Task: estimate the r²SCAN+rVV10 result for the reaction Cl* + H* → HCl(g) (recombinative desorption) at the two atoms of one dimer (Si-Cl and Si-H) on otherwise hydrogen-terminated silicon (001)-(2×1) with one germanium atom in the nearest equivalent top site not bonded to the reaction site (2.36 nm² surface cell) (remark: this method missed its lab check on barriers; a lower path may exist; no saddle was found).
Answer: activation barrier 3.07 eV

Q: What does optB88-vdW//r²SCAN+rVV10 give for the reaction Ru(EtCp)2 → C14H17Ru* + H* (by C-H scission; Ru(EtCp)2 = bis(ethylcyclopentadienyl)ruthenium) at a full inhibitor layer of aniline (bound by aniline → C6H6N* + ½ H2; 3.4 per nm²) on bare WC(0001), ending in W (0.88 nm² supercell) (remark: not checked against measurements; an unconfirmed saddle; crowded by its periodic images; other bonds change too)?
A: The activation barrier (from the adsorbed state) is 1.83 eV.

Q: What does rev-vdW-DF2//r²SCAN+rVV10 give for the etch step (*Ge)3GeF + HF(g) → (*Ge)2GeF2 + *GeH (HF breaking the Ge-Ge back bond) on (111) surface of germanium with every outermost atom terminated by a single fluorine atom (1.25 nm² surface cell) (remark: r2SCAN+rVV10 missed its lab check on barriers)?
A: The activation barrier (from the adsorbed state) is 1.81 eV, the reverse barrier is 0.94 eV and the overall barrier (largest rise from any state to a later one) is 1.81 eV.

Task: estimate the rev-vdW-DF2//r²SCAN+rVV10 result for the etch step (*Si)SiF3 + H2O(g) → *SiH + SiF3(OH)(g) (H2O breaking the last Si-Si back bond; once the site has reacted with 2 HF) on mono-H-terminated Si(111), one H per top-layer Si (1.15 nm² surface cell) (remark: r2SCAN+rVV10 missed its lab check on barriers; a lower path may exist).
Answer: activation barrier (from the adsorbed state) 1.57 eV, transition-state energy (relative to the separated reactants) 1.37 eV and reverse barrier (from the adsorbed products) 2.96 eV

Task: estimate the HSE06-D3(BJ)//r²SCAN+rVV10 result for the reaction N-H* + N-GaMe2* → (N)2GaMe* + CH4 (later ligand exchange; following N-H* + GaMe3 → N-GaMe2* + CH4; the grafted Ga is bonded to one N and one NH2 of the surface) on GaN(10-10), with one NH2 on each top Ga and one H on each top N (0.99 nm² cell) (remark: r2SCAN+rVV10 missed its lab check on barriers; a lower path may exist).
Answer: activation barrier 1.84 eV

Q: What does ωB97M-V//r²SCAN+rVV10 give for the ligand transfer F* + Al(CH3)3 → CH3* + AlF(CH3)2, which hands CH3 to a top Sr atom (originally bonded to 7 F) on (111)-oriented SrF₂ surface (1.29 nm² surface cell) (remark: r2SCAN+rVV10 missed its lab check on barriers; no saddle was found; the ligand ends on another atom)?
A: The activation barrier (from the adsorbed state) is 2.75 eV.

Task: estimate the HSE06-D3(BJ)//r²SCAN+rVV10 result for the reaction O-H* + HfCl4 → O-HfCl3* + HCl (first ligand exchange) on α-quartz SiO2(10-10) with 7.6 vicinal silanols per nm² (1.31 nm² surface cell) (remark: r2SCAN+rVV10 missed its lab check on barriers; a lower path may exist).
Answer: activation barrier (from the adsorbed state) 0.76 eV, transition-state energy (relative to the separated reactants) -0.31 eV, reverse barrier (from the adsorbed products) 0.09 eV and overall barrier (largest rise from any state to a later one, desorption included) 0.76 eV

Task: estimate the HSE06-D3(BJ)//r²SCAN+rVV10 result for the reaction O-H* + Ru(EtCp)(dmpd) → O-Ru(dmpd)* + EtCpH (Ru(EtCp)(dmpd) = (2,4-dimethylpentadienyl)(ethylcyclopentadienyl)ruthenium) on amorphous Al₂O₃ surface with an OH density of 7.2 nm⁻² (1.11 nm² supercell) (remark: r2SCAN+rVV10 missed its lab check on barriers; crowded by its periodic images; one patch of a glass that a learned potential made; the slab has a lower form).
Answer: activation barrier (from the adsorbed state) 2.01 eV and transition-state energy (relative to the separated reactants) 0.64 eV

Q: What does r²SCAN+rVV10 give for the reaction Si-C + HCl → Si-Cl + H-C of one molecule with one Si-C bond in hydrogenated amorphous silicon carbonitride (a-SiCN:H, 39 at.% H, Si₃₆N₂₂C₂₈H₅₄ cell) (for the bond with the lowest-lying transition state identified) (remark: barely checked against measurements; the glass is a bond-switching model; probably about 0.2 eV too low, to judge by coupled cluster on molecules; the molecule may have easier ways to react)?
A: The activation barrier (from the molecule's lowest state beside the bond) is 0.28 eV.

Task: estimate the optB88-vdW//r²SCAN+rVV10 result for the reaction [C5H7O2]* + MoO2Cl2 → Cl* + [C5H7O2]MoO2Cl* at a full inhibitor layer of acetylacetone (enol) (bound by Hacac → C5H7O2* + ½ H2; 3.3 per nm²) on bare Mo(110) surface (1.54 nm² supercell) (remark: not checked against measurements; an unconfirmed saddle; the adsorbed precursor is ionized, so this holds only at about one per cell).
Answer: activation barrier (from the adsorbed state) 1.53 eV

Task: estimate the r²SCAN+rVV10 result for the etch step CCl4(g) → CCl2 (on 1 O) + 2 Cl (each on 1 Ti) (CCl4 breaking its C-Cl bond) on clean rutile TiO₂(110) surface (1.15 nm² surface cell) (remark: not checked against measurements; sensitive to the slab's thickness; the saddle may be that of another motion).
Answer: activation barrier (from the adsorbed state) 1.13 eV, transition-state energy (relative to the separated reactants) 0.41 eV, reverse barrier 3.14 eV and overall barrier (largest rise from any state to a later one) 1.13 eV

Task: estimate the ωB97M-V//r²SCAN+rVV10 result for the reaction O-H* + HfCl4 → O-HfCl3* + HCl on hydroxylated (0001) surface of hexagonal La₂O₃ with 10.0 OH groups per nm² (1.20 nm² supercell) (remark: r2SCAN+rVV10 missed its lab check on barriers; a higher saddle may lie on the way; includes a rearrangement of the surface; other bonds change too; the saddle may be that of another motion; the slab has a lower form; the surface has many forms, and lower ones may exist).
Answer: activation barrier (from the adsorbed state) 1.39 eV

Q: What does HSE06-D3(BJ)//r²SCAN+rVV10 give for the reaction O-H* + InMe2(dmp) → O-InMe(dmp)* + CH4 (first ligand exchange; dmp = 3-dimethylaminopropyl) on OH-terminated β-Ga₂O₃(010) with 5.8 terminal OH/nm² plus 5.8 bridging OH/nm² (1.37 nm² surface cell) (remark: r2SCAN+rVV10 missed its lab check on barriers; a higher saddle may lie on the way; a lower path may exist)?
A: The activation barrier (from the adsorbed state) is 0.76 eV, the transition-state energy (relative to the separated reactants) is -0.16 eV and the overall barrier (largest rise from any state to a later one, desorption included) is 0.76 eV.

Q: What does HSE06-D3(BJ)//r²SCAN+rVV10 give for the reaction RuO3(OH)* + H2 → (RuO3(OH)·H2)* (with its H-H bond parted) on amorphous HfO2 with 6.7 OH per nm², carrying the product of O-H* + RuO4 → O-RuO3(OH)* (1.19 nm² supercell) (remark: not checked against measurements; one patch of a glass that a learned potential made)?
A: The activation barrier (from the adsorbed state) is 0.11 eV, the transition-state energy (relative to the separated reactants) is -0.04 eV and the reaction energy (from the separated reactants to the adsorbed products) is -4.52 eV.

Task: estimate the r²SCAN+rVV10 result for the etch step *WCl + *Cl → WCl2(g) (the W is an adatom, and takes Cl from the terrace) on W(110) with 3.5 Cl/nm² on the terrace (1.13 nm² surface cell) (remark: not checked against measurements).
Answer: activation barrier 0.74 eV and reverse barrier (from the adsorbed products) 0.73 eV

Q: What does r²SCAN+rVV10 give for the etch step (*C)2SiF2 + HF(g) → (*C)SiF3 + *CH (HF breaking the Si-C back bond; once the site has reacted with 1 HF) on 4H-SiC(0001) slab whose top-layer Si atoms are each capped with a single H (0.98 nm² surface cell) (remark: this method missed its lab check on barriers; on the hexagonally stacked one of this polytype's two terraces)?
A: The activation barrier (from the adsorbed state) is 2.04 eV and the transition-state energy (relative to the separated reactants) is 1.83 eV.

Q: What does ωB97M-V//r²SCAN+rVV10 give for the reaction C4H9S* → C4H8 + S* + H* at a full inhibitor layer of butanethiol (bound by BuSH + OH* → C4H9S* + H2O; 3.0 per nm²) on hydroxylated m-ZrO₂(-111) slab carrying 4.5 bridging OH per nm² (1.33 nm² supercell) (remark: r2SCAN+rVV10 missed its lab check on layers' densities and losses)?
A: The activation barrier is 2.53 eV, the reaction energy (to the adsorbed products) is 1.65 eV, the reaction energy (to the separated products) is 2.36 eV and the desorption energy of the gaseous product is 0.71 eV.

Q: What does rev-vdW-DF2//r²SCAN+rVV10 give for the reaction O-H* + MoF6 → O-MoF5* + HF on β-Si₃N₄(0001) surface with OH and NH densities of 6.0 and 6.0 nm⁻², respectively (1.50 nm² supercell) (remark: r2SCAN+rVV10 missed its lab check on barriers; includes a surface proton's move; the slab has a lower form)?
A: The activation barrier (from the adsorbed state) is 1.02 eV.

Task: estimate the HSE06-D3(BJ)//r²SCAN+rVV10 result for the reaction SiH2Cl2(g) → SiHCl2* + H* (dissociative adsorption; SiHCl2 goes to the P atom and H to the Si atom) at the two atoms of one dimer (bare Si and bare P) on clean Si(001)-2×1 (2.36 nm² cell) (remark: r2SCAN+rVV10 missed its lab check on barriers; a lower path may exist; its electronic state is in doubt).
Answer: activation barrier (from the adsorbed state) 0.63 eV, transition-state energy (relative to the separated reactants) 0.00 eV, reverse barrier 1.71 eV and overall barrier (largest rise from any state to a later one) 0.63 eV

Task: estimate the r²SCAN+rVV10 result for the etch step *GeF2 + HCl(g) → *GeF2-Cl + H (on 1 O) (HCl splitting its H-Cl bond) on fluorinated rutile GeO2(110), with 5.6 terminal F and 5.6 bridging F per nm² (at a site with one Ge that starts bonded to O at 1.84, O at 1.84, O at 1.86, O at 1.86, F at 1.92 and F at 1.92 Å, 1.07 nm² cell) (remark: not checked against measurements; sensitive to the slab's thickness).
Answer: activation barrier (from the adsorbed state) 2.43 eV and transition-state energy (relative to the separated reactants) 2.15 eV

Task: estimate the r²SCAN+rVV10 result for the reaction Hf(NMe2)4 → Hf(NMe2)3* + NMe2* (dissociative adsorption) on bare Ir(111) (1.02 nm² cell) (remark: this method missed its lab check on barriers; a higher saddle may lie on the way; crowded by its periodic images; the saddle covers only a later part of the step).
Answer: activation barrier (from the adsorbed state) 0.69 eV, transition-state energy (relative to the separated reactants) -3.42 eV and reverse barrier 0.15 eV

Q: What does r²SCAN+rVV10 give for the reaction Si-O + NH3 → Si-NH2 + H-O of one molecule with one Si-O bond in glassy phosphosilicate network of composition Si₃₂P₄O₇₄ with 0.125 P atoms per Si (for the bond with the lowest-lying transition state identified) (remark: barely checked against measurements; the glass is a bond-switching model; probably about 0.2 eV too low, to judge by coupled cluster on molecules; a higher saddle may lie on the way)?
A: The activation barrier (from the molecule's lowest state beside the bond) is 1.08 eV.

Q: What does r²SCAN+rVV10 give for the reaction C2H5O* → C2H4O + H* at a full inhibitor layer of ethanol (bound by EtOH → C2H5O* + ½ H2; 4.2 per nm²) on bare Pt(111) surface (1.67 nm² supercell) (remark: this method missed its lab check on layers' densities and losses; other bonds change too)?
A: The activation barrier is 0.96 eV, the reaction energy (to the adsorbed products) is 0.82 eV, the reaction energy (to the separated products) is 1.56 eV and the desorption energy of the gaseous product is 0.74 eV.

Task: estimate the optB88-vdW//r²SCAN+rVV10 result for the reaction O-H* + Ru(C6H6)(chd) → O-Ru(chd)(C6H6·H)* (Ru(C6H6)(chd) = (benzene)(1,3-cyclohexadiene)ruthenium) on amorphous MoO₃ surface bearing 4.1 OH groups per square nanometer, a model of the native oxide on Mo metal (1.46 nm² supercell) (remark: r2SCAN+rVV10 missed its lab check on barriers; a lower path may exist; from a constrained structure, not a true saddle; its electronic state is in doubt; one patch of a glass that a learned potential made).
Answer: activation barrier (from the adsorbed state) 2.31 eV and transition-state energy (relative to the separated reactants) 0.39 eV

Q: What does PBE0-D3(BJ) on r²SCAN+rVV10 geometries give for the reaction B-O + NH3 → B-NH2 + H-O of one molecule with one B-O bond in Si₂₈B₆P₄O₇₅ glass (a borophosphosilicate with Si, B and P in the atomic proportions 14:3:2) (local environment of one typical 1.35 Å bond: 3 O around the attacked B, 1 B and 1 Si around the departing O, with a 149° bond angle at the latter) (remark: barely checked against measurements; the glass is a bond-switching model; other bonds change too; probably about 0.2 eV too low, to judge by coupled cluster on molecules; includes the molecule's move from another atom, where it may react more easily)?
A: The activation barrier (from the molecule's lowest state beside the bond) is 1.79 eV.

Task: estimate the r²SCAN+rVV10 result for the reaction O-H* + ZrCp(NMe2)3 → O-Zr(C5H5)(NMe2)2* + HNMe2 (first ligand exchange) on amorphous Ta₂O₅ surface with an OH density of 4.7 nm⁻² (1.27 nm² surface cell) (remark: this method missed its lab check on barriers; no saddle was found; one patch of a glass that a learned potential made; the barrier from the intact adsorbed state is unknown).
Answer: activation barrier (from the start of the path) 0.00 eV and overall barrier (largest rise from any state to a later one, desorption included) 1.01 eV

Task: estimate the rev-vdW-DF2//r²SCAN+rVV10 result for the reaction SiMe3(NMe2) → SiMe3* + NMe2* (dissociative adsorption) on bare Al(111) surface (1.10 nm² surface cell) (remark: r2SCAN+rVV10 missed its lab check on barriers).
Answer: activation barrier (from the adsorbed state) 1.28 eV, transition-state energy (relative to the separated reactants) 0.57 eV, reverse barrier 0.80 eV and overall barrier (largest rise from any state to a later one) 1.28 eV

Task: estimate the rev-vdW-DF2//r²SCAN+rVV10 result for the reaction C4H9S* → C4H8 + SH* at a full inhibitor layer of butanethiol (bound by BuSH → C4H9S* + ½ H2; 5.6 per nm²) on clean TiN (100) facet (1.78 nm² supercell) (remark: r2SCAN+rVV10 missed its lab check on layers' densities and losses).
Answer: activation barrier 2.57 eV, largest barrier from a minimum on the path itself 2.64 eV, reaction energy (to the adsorbed products) 0.66 eV, reaction energy (to the separated products) 0.98 eV and desorption energy of the gaseous product 0.32 eV

Q: What does RPBE//r²SCAN+rVV10 give for the reaction O-H* + O-SiH2Cl* → (O)2SiH2* + HCl (later ligand exchange; following O-H* + SiH2Cl2 → O-SiH2Cl* + HCl; the grafted Si is bonded to one O of the surface) on amorphous InGaZnO₄ surface with an OH density of 6.9 nm⁻² (1.16 nm² surface cell) (remark: r2SCAN+rVV10 missed its lab check on barriers; may be largely strain; one patch of a glass that a learned potential made)?
A: The activation barrier is 0.92 eV, the reverse barrier (from an intermediate) is 0.70 eV and the overall barrier (largest rise from any state to a later one, desorption included) is 0.92 eV.

Task: estimate the PBE0-D3(BJ) on r²SCAN+rVV10 geometries result for the reaction Mg-O + H2O → Mg-OH + H-O of one molecule with one Mg-O bond in MgSiO₃ glass (one typical site: 1.99 Å bond, attacked Mg with 5 O neighbors, leaving O with 1 Si and 2 Mg neighbors, angles to the bond 121° and 145°) (remark: barely checked against measurements; a learned potential made the glass; other bonds change too; probably about 0.2 eV too low, to judge by coupled cluster on molecules; the search is unsure in glasses with a metal; includes the molecule's move from another atom, where it may react more easily; the attacked bond doesn't fully break; the product is barely a minimum).
Answer: activation barrier (from the molecule's lowest state beside the bond) 0.83 eV

Task: estimate the r²SCAN+rVV10 result for the reaction O-H* + ZnEt2 → O-ZnEt* + C2H6 (first ligand exchange) on hydroxylated wurtzite ZnO(0001) with 5.6×10¹⁴ cm⁻² bridging OH groups (1.08 nm² surface cell) (remark: this method missed its lab check on barriers; a barrierless path may exist; a higher saddle may lie on the way; the polar slab has an unscreened field).
Answer: activation barrier (from an intermediate) 1.17 eV, transition-state energy (relative to the separated reactants) -0.90 eV and reverse barrier (from the adsorbed products) 1.01 eV

Q: What does r²SCAN+rVV10 give for the reaction Si-C + H2O → Si-OH + H-C of one molecule with one Si-C bond in hydrogenated amorphous silicon carbide (SiC:H) with 42% H (modelled as Si40C44H60) (at the bond with the lowest transition state found) (remark: barely checked against measurements; the glass is a bond-switching model; probably about 0.2 eV too low, to judge by coupled cluster on molecules)?
A: The activation barrier (from the molecule's lowest state beside the bond) is 0.96 eV.